We ran ωB97M-V//ωB97X-D3(BJ) on gaseous FeMe2⁺ (cation of: dimethyliron) and found that its ground-state multiplicity is 4.
We ran HSE06 on r²SCAN geometries on a Ga atom (bonded to 4 O at 1.83 to 1.89 Å) in amorphous In-Ga-Zn oxide (In:Ga:Zn = 1:4:1) (defect-free, quenched sample 1) (remark: such values missed their lab check; a learned potential made the glass) and found that its nuclear quadrupole coupling constant C_Q of ⁷¹Ga is -21.2 MHz.
We ran r²SCAN on r²SCAN+rVV10 geometries on a C atom (bonded to 2 H, C and Ru; one of 2 alike) of intact adsorbed tricarbonyl(2,3-dimethylbutadiene)ruthenium on bare RuAl (110) substrate (coverage = 1.00/nm2) (remark: at best metastable, as a reacted form is lower) and found that its ground-state partial charge on C from Bader analysis is -0.11 e, its Bader charge of C with the core hole (hole charge included) is -1.17 e and its number of electrons gained by the adsorbate on core-hole formation from Bader analysis, which overestimates the charge transfer is 0.87.
We ran HSE06 ΔSCF on r²SCAN+rVV10 geometries on a Cl atom (bonded to Si, and to Zn of the surface) of intact adsorbed Si2Cl6 on bare amorphous InGaZnO4 (coverage 0.86 per nm²) (remark: its lab check passed, but had no case like this; one small patch, and a learned potential made the glass; at best metastable, as a reacted form is lower) and found that its Cl 2p3/2 core-level binding energy (CLBE, from the surface's pre-adsorption vacuum level, aligned to one measured peak) is 205.91 eV.
When the reaction Ge2H6(g) → Ge2H5* + H* (dissociative adsorption) at two bonded surface atoms (bare Si and bare Si) on otherwise H-saturated Si(110) (surface supercell of 1.25 nm²) is calculated with rev-vdW-DF2//r²SCAN+rVV10 (remark: r2SCAN+rVV10 missed its lab check on barriers; other bonds change too; the product isn't quite the equation's), the reverse activation barrier E_a(rev) is 1.12 eV.
We ran ωB97M-V//PBE0-D3(BJ) on gaseous PtF2 (remark: spin-orbit coupling is treated only roughly) and found that its E(BS singlet) − E(triplet) is 35.6 kJ/mol.
When an anatase TiO2 supercell of 8 formula units with 4 O replaced by F and 1 Ti vacancy (most stable configuration found, fully relaxed cell, P2 symmetry) is calculated with r²SCAN+rVV10 (remark: not checked against measurements), the length of the shortest cell axis is 3.809 Å, the intermediate unit-cell dimension is 3.809 Å, the longest unit-cell edge is 9.335 Å, the cell volume per formula unit is 33.86 Å3 and the Δr_max from ideal atomic positions is 0.27 Å.
When dissociation of adsorbed cyclo[CH2CH2CH2CH2CH2] into cyclo[CH2CH2CH2CH2CH]* and H* on Ni(111) is calculated with harmonic transition-state theory on optB88-vdW//rev-vdW-DF2 (remark: the same calculation in rev-vdW-DF2 missed its lab check on barriers), the log10(k_1/s⁻¹), forward step, T = 200 °C is 4.8, the log10(k_1/s⁻¹), forward step, T = 300 °C is 6.1, the log10(k_1/s⁻¹), forward step, T = 400 °C is 7.0, the log10 of the reverse rate constant in s⁻¹ at 300 °C, per site at unit coverages is 9.4 and the log10 of the probability of reaction per surface impingement from the gas at 300 °C is -4.3.
When an O atom (bonded to 3 In; 2.97 Å from the defect) at interstitial H (charge -1; as a hydroxyl; nearest metals Zn at 2.3 Å, In at 2.6 Å, In at 2.8 Å, Zn at 2.9 Å and In at 2.9 Å) in amorphous In-Ga-Zn oxide (In:Ga:Zn = 5:1:6) is calculated with HSE06 on r²SCAN geometries (remark: such values missed their lab check; a learned potential made the glass; it may ionize in a larger cell; metals trap two of the electrons, and in HSE06 such forms are almost never as stable as charge +1), the ¹⁷O quadrupolar coupling constant C_Q is 3.23 MHz.
When an isolated pair of neutral F and Cr atoms (lowest electronic state found, relative to the separate atoms) is calculated with scalar-relativistic MP2 (remark: not checked against measurements), the E_int at R = 0.125 Å is 10608.1 eV, the E_int at R = 0.15 Å is 7710.7 eV, the E_int at R = 0.25 Å is 2731.5 eV, the E_int at R = 0.3 Å is 1815.9 eV, the E_int at R = 0.35 Å is 1274.5 eV and the E_int at R = 0.4 Å is 916.2 eV.
When the etch step (*O)2SiF2 + Cl(g) → (*O)SiClF2 + *O• (Cl• breaking the Si-O back bond, from the Si side; once the site has reacted with 1 HF) on amorphous SiO2 film surface carrying 4.1 fluorine atoms per nm² (1.45 nm² cell, Si site starting with 1.56 and 1.57 Å bonds to F and 1.60 and 1.60 Å bonds to O) is calculated with r²SCAN+rVV10 (remark: one patch of a glass that a learned potential made; one site of one small amorphous model; the surface is metastable, as it has a lower form), the QTAIM charge of the reacting Si atom in the transition state is 3.32 e, the QTAIM charge of the reacting O atom in the transition state is -1.10 e and the QTAIM charge of the reacting Cl atom in the transition state is -0.52 e.
When the ligand transfer F* + SiHCl(CH3)2 → Cl* + SiHF(CH3)2, which hands Cl to a top In atom (originally bonded to 6 F) on InF3 (01-12) (cell area 1.17 nm²) is calculated with r²SCAN+rVV10 (remark: this method missed its lab check on barriers), the E_a from the adsorbed state is 0.25 eV, the E_TS − E_separated reactants is -0.28 eV, the E_TS − E_products(ads) is 0.92 eV and the overall activation energy with desorption included, taken as the largest climb from any state to a later one is 0.49 eV.
When a C atom (in C2H6N; bonded to 3 H and N; one of 2 alike) of reacted Sn(NMe2)4 (split into C6H18N3Sn (on Rh) and C2H6N (on Rh)) on bare Rh(111) (coverage 1.01 per nm²) is calculated with RPBE ΔSCF on r²SCAN+rVV10 geometries (remark: its lab check passed, but had no case like this; other products may be lower), the C 1s BE (vs. E_F, one-point calibration to experiment) is 285.21 eV.
We ran r²SCAN+rVV10 on individual Bi atom on a free-standing 1H-MoTe2 membrane with a single-atom Mo vacancy (adsorption site, 62-atom periodic sheet) and found that its highest occupied level relative to vacuum on the atom side is -4.59 eV and its lowest unoccupied eigenvalue aligned to the electrostatic vacuum potential on the atom's side is -4.18 eV.
We ran hybrid DFT (HSE06) on Cu on Zn's site next to a vacancy of Zn in wurtzite ZnO in P63mc (charge -2, spin 1/2, about Cs symmetry, nucleus: O with 3 Zn at 1.95 to 1.96 Å and 1 Cu at 2.08 Å, 2.08 Å from the atom with the most spin, mean of 2 alike) and found that its p contribution to the site's PAW-sphere spin magnetisation is 0.032 electrons.
We ran DFT-PBEsol on P42/nmc-phase Hf0.5Zr0.5O2 whose cation sites are 18.8% Lu and whose O sites are 4.69% vacant, the vacancies compensating the dopant (zero stress, one Hf13Zr13Lu6O61 special quasirandom structure (SQS)) (remark: not checked against measurements; the tetragonal cell is distorted, and is tetragonal only on average; nearer to cubic than to tetragonal) and found that its ε_∞ (mean) is 5.15.